Calculated properties

Compound & Space group & Theory & V/N [Å³ per atom] \\
\hline
tetragonal Zn$_2$PI & I$\bar{4}$2d, no. 122 & r2SCAN & 26 \\